First-principles data

SnPbSTe (P2₁/m) / WC (remark: doubtful: it includes the strain energy of another functional's geometry) / energy relative to the ordered R3m structure -0.482 meV per atom
MgCaOS (Pm), ordered Pm structure with 67% unlike-atom pairs / MACE-MPA-0+D3(BJ) (machine-learned potential) (remark: doubtful: the cells may differ in a second way, such as a distortion that only some of them made, so their differences needn't come from the stated change) / energy relative to the ordered R3m structure 30.45 meV per atom
ordered ZnS₀.₅Se₀.₅ (P4̄m2) / PBEsol+D3(BJ) / energy relative to the ordered R3m structure -2.985 meV per atom
B₂NP (R3m), ordered Pm structure with 50% unlike-atom pairs / GFN1-xTB (tight binding) / energy relative to the ordered R3m structure 0.000 meV per atom